First-principles data

| Formula | Symmetry | System | Functional | Remark | Result |
|---|---|---|---|---|---|
| BiTi<sub>2</sub>Sc<sub>2</sub>Sb | I4mm | - | DFT-r2SCAN | - | density of states within about 0.2 eV of the Fermi level 1.099 states/eV per atom |
| Cu<sub>7</sub>Ge | Fm-3m | +0.75% shear strain between [110] and [001] | DFT-PBEsol | - | density of states within about 0.2 eV of the Fermi level 0.277 states/eV per atom; energy relative to the unstrained cell 0.189 meV/atom; shear stress 0.679 GPa |
| MgNi<sub>2</sub>Nb | P4/mmm | on the lattice of NbNi2In | DFT-PBEsol | - | density of states within about 0.2 eV of the Fermi level 0.650 states/eV per atom; mean Fermi velocity 3.430 10⁵ m/s; Drude plasma energy (mean over directions) 4.170 eV; Drude plasma energy (in the basal plane) 4.171 eV; Drude plasma energy (along c) 4.169 eV; resistivity times mean free path, ρλ (mean over directions) 13.22 10⁻¹⁶ Ω m² |
| InAg<sub>2</sub>Ca | Fm-3m | at 1.5 GPa | N12-SX | - | density of states within about 0.2 eV of the Fermi level 0.335 states/eV per atom; mean Fermi velocity 9.912 10⁵ m/s |
| PtRhMnSc | F-43m | - | MS2 | - | density of states within about 0.2 eV of the Fermi level 0.409 states/eV per atom; mean Fermi velocity 4.394 10⁵ m/s; spin polarisation near the Fermi level 10.61 %; largest spin moment on one atom 4.051 μB |
| Ti4IrRh | P4/mmm | - | DFT (LDA) | - | density of states within about 0.2 eV of the Fermi level 0.408 states/eV per atom |
| CaHfPt2Sn | I-4m2 | - | DFT-HSE06 | - | density of states within about 0.2 eV of the Fermi level 0.509 states/eV per atom |
| Cu<sub>2</sub>Ag<sub>3</sub>V | P4/mmm | - | HISS+SOC | not the ground state; doubtful | density of states within about 0.2 eV of the Fermi level 0.355 states/eV per atom |